DFT results

## Au₄Ca₂Ga₃Sn [C222, #21], Zn_Au (site 3 of 3), site fraction 1/12
r2SCAN+SOC results
density of states within about 0.4 eV of the Fermi level: 0.377 states/eV per atom

## Ge₆MoV₂ [C222, #21]
PBEsol results
density of states within about 0.4 eV of the Fermi level: 0.482 states/eV per atom